First-principles data

At the vdW-DF level, SrRuO3 in I4/mcm shows an electronic DOS in a window of about ±0.4 eV centered on the Fermi energy of 0.529 states/eV per atom, a spin polarisation of the electronic states near the Fermi level of -20.31 % and a highest spin magnetic moment among all atomic sites of 1.179 μ_B. Measurements on SrRuO3 (perovskite, Pnma) find an ordered moment of 1.4 μB (for Ru, neutron diffraction).
At the r2SCAN meta-GGA level, Y2Ir4CoSi3 in P-4m2 shows an electronic DOS in a window of about ±0.4 eV centered on the Fermi energy of 0.464 states/eV per atom, a spin polarisation of the electronic states near the Fermi level of -3.31 % and a highest spin magnetic moment among all atomic sites of 2.025 μ_B.
At the MS-B86bl level, Ir-site Pt (Pt_{Ir}) in Cu3Au-type TaIr3 (1 in 24) shows an electronic DOS in a window of about ±0.4 eV centered on the Fermi energy of 0.371 states/eV per atom.
At the r2SCAN+SOC level, Ta-site Nb (Nb_{Ta}) in TaNi3 in Pm-3n (1 in 8) shows an electronic DOS in a window of about ±0.4 eV centered on the Fermi energy of 0.837 states/eV per atom.